hexagonal CdS(11$\bar{2}$0) with a cubic YB$_{6}$(110) overlayer
functional: r²SCAN+rVV10
closest atomic contact across the interface: 1.88 Å
interface dipole: 0.744 eV

fcc Au(100)/tetragonal AgLaOS(001), fit 2
functional: r²SCAN+rVV10 with HSE06 band edges
remark: this method failed a lab check: a barrier's change between two metals on one substrate
Φ$_{Bn}$: 1.89 eV
Φ$_{Bp}$: 0.505 eV

AlP(110) covered by NiSi
functional: r²SCAN with HSE06 band edges
remark: this method failed a lab check: a barrier's change between two contacts on one III–V crystal; this method failed a lab check: a barrier's change between two nitrides or other such compounds on Si or Ge
Φ$_{Bn}$: 0.619 eV
Φ$_{Bp}$: 1.64 eV

rock salt MgSe
functional: r²SCAN
net spin moment: 0.00 μ_B/atom

tetragonal LaOCl(001) with a cubic ScPdSb(100) overlayer
functional: r²SCAN+rVV10
work of separation (WoS): 0.406 J/m2
closest atomic contact across the interface: 2.62 Å
interface dipole: 0.584 eV

zinc-blende ZnTe(110) with an α-Ge$_{3}$N$_{4}$(10$\bar{1}$0) overlayer
functional: r²SCAN+rVV10
work of separation (WoS): 1.01 J/m2
closest atomic contact across the interface: 1.97 Å
interface dipole: -0.716 eV

AcNi5Si3 (Cmcm)
functional: r²SCAN
net spin moment: 0.00 μ_B/atom

orthorhombic Ca$_{3}$SiO(001) with an antifluorite Mg$_{2}$Si(110) overlayer
functional: r²SCAN+rVV10
work of separation (WoS): 1.18 J/m2
closest atomic contact across the interface: 2.74 Å
interface dipole: 1.49 eV

hexagonal TaS$_{2}$(0001)/cubic ScF$_{3}$(110)
functional: r²SCAN+rVV10 with HSE06 band edges
remark: this method failed a lab check: a barrier's change between two metals on one substrate
Φ$_{Bn}$: 2.91 eV
Φ$_{Bp}$: 5.88 eV

Fm-3m PtIn2(111) on P63mc BeO(10-10)
functional: r²SCAN+rVV10
remark: this method failed a lab check: work of separation
work of separation (WoS): 0.556 J/m2

Ga$_{2}$AsP(001) covered by Au
functional: r²SCAN with HSE06 band edges
remark: this method failed a lab check: a barrier's change between two contacts on one III–V crystal; this method failed a lab check: a barrier's change between two nitrides or other such compounds on Si or Ge
Φ$_{Bn}$: 1.20 eV
Φ$_{Bp}$: 0.612 eV

amorphous SiO$_{2}$/HfO$_{2}$ with a mixed-oxide dipole layer (75% Ge, 25% Hg)
functional: r²SCAN
remark: a learned potential made the glass
V$_{t}$ shift: -0.313 V
extra thickness: 2.66 Å
formation energy E$_{f}$ per cation (crystalline oxide reference): 0.179 eV